{"compound": "hydroxylated m-HfO₂(1̄11) surface with terminal OH, bridging OH and H₂O coverages of 2.3, 2.3 and 2.3 nm⁻²", "system": "O atom (in C5H7O2; bonded to C; accepting 3 H bonds from O) of reacted acetylacetone (enol) (split into C5H7O2 (on Hf) and H (on O)), at a coverage of 0.76/nm²", "method": "PBEsol ΔSCF on r2SCAN+rVV10 geometries", "remark": "its lab check passed, but had no case like this; other products may be lower", "core-level O 1s binding energy (from the vacuum level of the adsorbate-free surface, calibrated to one measured line) [eV]": 536.31, "core-level O 1s binding-energy shift (relative to the substrate's own line) [eV]": 1.43}